Computed values

YF3(010) slab, reaction Y* + 3 F* + 2 Sn(acac)2(g) → Y vacancy + YF(acac)2(g) + 2 SnF(acac)(g) at a top Y atom (originally bonded to 8 F), 1.66 nm² supercell by r2SCAN+rVV10 (remark: this method missed its lab check on which materials etch) => overall reaction energy per atom removed 4.89 eV
Ru at the coincidence interface of Cu(111) with N-terminated TiN(111), one solute atom per 0.66 nm², matched at 4:3 surface cells, rotated by 30°, TiN strained by -2.4% and -2.4% by r²SCAN (remark: not checked against measurements; an idealized interface, with no sites tried inside the TiN; the two sides sheared, so it depends on the coverage) => segregation energy from a substitutional site in bulk Cu (negative if bound) (most stable site) -0.08 eV